Computed values

According to HSE06 on r2SCAN geometries, interstitial H (charge 0; as H on metal; nearest metals In at 2.0 Å, Ga at 2.1 Å, Ga at 2.7 Å, Ga at 2.7 Å and In at 2.8 Å) in amorphous InGaZnO₄ quenched at 3 K/ps (remark: not checked against measurements; a learned potential made the glass; the structure isn't a minimum in HSE06; this form is never the stable one in HSE06) has a standard deviation of the full EPR spectrum due to In, Ga and H hyperfine splittings of 30.2 mT, an overall ESR hyperfine broadening from In, Ga and H nuclei (standard deviation σ, single dominant nucleus excluded) of 20.9 mT and a spin-density participation ratio normalised to a cell of about 170 atoms of 0.028.